At the r2SCAN level, the (001) surface of SrAg2AlSe4 (space group I222) (11.7 Å film) shows a specific surface energy of 0.37 J/m².
According to MS-B86bl, Nb3Mo3CN5 (space group P3m1) has a DOS within ~0.4 eV of EF of 0.445 states/eV per atom.
At the MS0 level, a neutral Sc-on-Ga antisite (ScGa) in orthorhombic Sc5Ga2Si (space group Fmmm) (32-atom simulation cell) shows a DOS within ~0.4 eV of EF of 0.954 states/eV per atom.
According to PBEsol, the (010) face of orthorhombic Zr2Co2Al (space group Immm) (10.4 Å thick) has a DOS within ~0.2 eV of EF of 0.857 states/eV per atom.
According to LDA, a two-dimensional (2D) nanosheet of triclinic HgVO3 (space group P-1) (1 monolayer) has an EA of 5.80 eV.
According to r2SCAN-L, a neutral vacancy on the Os sublattice (VOs) in tetragonal ThOsSi3 (space group I4mm) (25-atom simulation cell) has a DOS within ~0.4 eV of EF of 0.394 states/eV per atom.
According to PBEsol, full-Heusler MnCo2Sn has a length of lattice vector a of 5.901 Å. In experiments on it, a = 6 Å (L2_1 Heusler, bulk).
According to PBEsol, monoclinic Ti5Ta3C4 (space group Cm) has a DOS within ~0.4 eV of EF of 0.630 states/eV per atom.
According to r2SCAN, the (110) face of orthorhombic BaHfSe3 (space group Cmcm) (10.0 Å thick) has a specific surface energy of 0.33 J/m².
According to HSE06, CaBiO3 (space group R3) has a formation enthalpy of -1.82 eV atom⁻¹.
At the PBEsol level, the (010) face of orthorhombic CaAs2 (space group Pnma) (9.4 Å thick) shows a calculated minimum direct band gap of 0.649 eV.
According to HISS, the (110) surface of TiRh4Al5 (space group P4/mmm) (8.3 Å film) has a calculated bandgap energy of 0.00 eV.
According to PBEsol, trigonal La2Pd4InAl (space group P-3m1) has an elastic constant C33 of 123.7 GPa, an elastic constant C44 of 34.70 GPa, a ν (Hill average) of 0.339, a polycrystalline P-wave velocity of 4.089 km s⁻¹, a speed of sound (shear waves, polycrystal) of 2.020 km s⁻¹ and a Debye temperature from elastic wave velocities of 245.8 K.
According to MACE-MPA-0 (machine-learned potential), a neutral Sb interstitial in Ga3Al3As4Sb2 (space group P3m1) (48-atom cell, from the pure elements) has an energy of formation of 3.18 eV.
At the HISS level, a Hg-for-Zn substitution (HgZn) in monoclinic MgCdZnSe3 (space group Cm) (substitution level 1/6) shows a calculated widest band gap in the vicinity of the Fermi level of 2.627 eV and a calculated energy of the lowest unoccupied state relative to the highest occupied state of 2.627 eV.
According to HSEsol, monoclinic Pd5AuAl6 (space group P2/m) has a calculated bandgap energy of 0.00 eV.
According to rMS-RPBEl, a neutral Mo-on-Ta antisite (MoTa) (site 1 of 2) in rhombohedral Ta4Mo3 (space group R-3m) (28-atom simulation cell) has a DOS within ~0.4 eV of EF of 0.715 states/eV per atom.
At the r2SCAN level, monoclinic CuAg2TaSSe3 (space group Cm) shows a hole conductivity effective mass (directional harmonic mean) of 0.914 m₀, a Hill shear modulus of 13.59 GPa, an E_VRH of 34.82 GPa, a mixing enthalpy with respect to R3m Ag3TaSSe3 and R3m Cu3TaSSe3 of -8.479 meV/atom, a ν (Hill average) of 0.281 and a polycrystalline P-wave velocity of 2.812 km s⁻¹.
At the MS-PBEl level, a Sn-for-As substitution (SnAs) (site 3 of 3) in monoclinic Ga2AlAs3 (space group Cc) (substitution level 1/24) (remark: doubtful: it includes the strain energy of another functional's geometry) shows a substitution energy of 1.86 eV.
At the r2SCAN level, a neutral vacancy on the Zn sublattice (VZn) in tetragonal TaPd6Zn (space group P4/mmm) (32-atom simulation cell) shows a DOS within ~0.4 eV of EF of 0.589 states/eV per atom.
At the PBEsol level, monoclinic ScZrCoSi2 (space group C2/m) shows a bulk modulus B of 151 GPa.
At the rev-vdW-DF2 level, a two-dimensional (2D) nanosheet of orthorhombic WSSe (space group Pnma) (2 monolayers) (remark: doubtful) shows a conduction-band effective mass of 0.62 m₀.
At the LDA level, the (11-20) surface of Ni3InBi (space group P-6m2) (8.5 Å film) (remark: doubtful: it includes the strain energy of another functional's geometry) shows a specific surface energy of 1.07 J/m².
At the r2SCAN level, triclinic ordered BaSb0.25As0.75 (space group P1) shows a formation enthalpy of -1.21 eV atom⁻¹.
According to PBEsol, an Au-for-Ni substitution (AuNi) (next to 8 Ni and 4 Pt) in orthorhombic FePt3Ni12 (space group Fmmm) (substitution level 1/24) has a DOS within ~0.4 eV of EF of 1.321 states/eV per atom, a DOS spin polarization near EF of -49.86 %, a total magnetic moment per cell of 22.44 Bohr magnetons and a largest on-site spin moment of 2.947 Bohr magnetons.
According to PET-OMAD-S (machine-learned potential), monoclinic Pb3Hg3SeTeS4 (space group Cm) has a formation enthalpy of -0.24 eV atom⁻¹.
At the LDA level, a thin film exposing the (001) face of IrPt (approx. thickness 8 Å, Rh instead of the outermost Ir) shows a calculated bandgap energy of 0.00 eV.
At the PBEsol level, tetragonal La2Hf2O5Se2 (space group I4/mmm) shows a hole conductivity effective mass (directional harmonic mean) of 0.531 m₀, a Hill shear modulus of 53.83 GPa, an E_VRH of 140.5 GPa, an elastic constant C11 of 226.5 GPa and an elastic constant C12 of 73.78 GPa.
According to HSE06, BaCa2Br6 (space group P-31m) has a length of lattice vector a of 7.473 Å, a lattice constant c of 6.970 Å, a ρ of 3.433 g/cm3, a mean NN distance of 2.944 Å and a minimum nearest-neighbour distance of 2.905 Å.
According to r2SCAN, a Ge-for-Al substitution (GeAl) in L12 TiAl3 (space group Pm-3m) (substitution level 1/24) has a length of lattice vector a of 3.956 Å, a ⟨d⟩ from the doped site to its 12 NNs of 2.800 Å and an atomic volume change ΔΩ/Ω0 of -0.027 %.
At the PBEsol level, P substituting for O (site 1 of 2) in Sc2CoSnO6 (space group R3) (1 in 24) shows a calculated energy of the lowest unoccupied state relative to the highest occupied state of 0.180 eV.
At the Stillinger-Weber (force field) level, the (100) face of monoclinic CdHgZnS3 (space group P21) (18.1 Å thick) shows a specific surface energy of 0.82 J/m².